Simulation summary

Compound  Symmetry  Functional  Result
Cr₂Pd₆Au  Fmmm  r2SCAN  maximum ρλ over the transport axes 19.1 ×10⁻¹⁶ Ω m²
Rb3NaBe2F8  P-3m1  HSE06  calculated energy gap 9.07 eV
NiPd6Au2  C2/m  HSE06  calculated energy gap 0.00 eV
Tl₆SeBr₂Cl₂  C2/m  r2SCAN+rVV10  electric field gradient V_zz at Se 9.01 ×10²¹ V/m²; Se quadrupolar asymmetry parameter η_Q 0.20; electric field gradient V_zz at Br -3.46 ×10²¹ V/m²; Br quadrupolar asymmetry parameter η_Q 0.63; abs(C_Q) for Br 25.8 MHz; highest nuclear quadrupole resonance frequency of bromine 13.7 MHz